DFT results

Q: What does PET-OMAD-S (machine-learned potential) give for In4B2P5As [Pm]?
A: The arithmetic mean of the Voigt and Reuss shear moduli is 41.49 GPa and the polycrystalline Young's modulus (Hill) is 106.2 GPa.

Task: estimate the RPBE result for Ag2NiSn [Pmm2].
Answer: formation energy 0.1 eV atom⁻¹

Task: estimate the PBE+D3(BJ) result for trigonal HfSeS [P-3m1, No. 164] (-4.5% (0001) biaxial strain, out-of-plane dimension fixed).
Answer: mean nearest-neighbour distance 2.567 Å, smallest first-neighbour distance of sulfur 2.510 Å and first-shell S bond distance (max.) 2.514 Å

Q: What does LDA give for AlBP2 [Amm2]?
A: The formation energy is 0.2 eV atom⁻¹.

Q: What does PBEsol+D3(BJ) give for CuTe2I [P21/c] (+2.25% shear strain between [001] and [010]) (remark: doubtful)?
A: The CBM effective mass is 0.38 mₑ.

Task: estimate the PBE+D3(BJ) result for BiSbSeTe2 [P21/m] (+2.4% biaxial strain in the (010) plane, other dimensions held).
Answer: lowest Γ-point phonon frequency excluding acoustic modes (imaginary reported as negative) 38.25 cm⁻¹

Q: What does PBEsol give for tetragonal La<sub>2</sub>ScAlO<sub>6</sub> [P4/mmm, No. 123]?
A: The theoretical minimum direct energy gap is 2.892 eV.

Q: What does PBEsol give for orthorhombic Ag<sub>3</sub>Cu<sub>3</sub>Sn<sub>2</sub> [Amm2, No. 38] (+1.6% isotropic strain within the (001) plane)?
A: The N(E) within ~0.2 eV of E<sub>F</sub> is 0.273 states/eV per atom and the average of the two in-plane principal stresses (tension taken as positive) is 1.790 GPa.

Q: What does GFN1-xTB (tight binding) give for titanium dioxide-B?
A: The relative energy vs. the Pnma polymorph is -133.3 meV/atom.

Q: What does AM05 give for tetragonal BaFCl [P4/nmm, No. 129] (-1.5% (100) biaxial strain, out-of-plane dimension fixed)?
A: The theoretical minimum direct energy gap is 5.776 eV.

Task: estimate the HSE06@PBE result for Cd4SbB3O10 [Cm] (-1% biaxial strain in the (010) plane).
Answer: theoretical bandgap energy 2.8 eV

Task: estimate the LAK result for Hf2GeSiO8 [C2/m].
Answer: cell volume per atom 11 Å^3/atom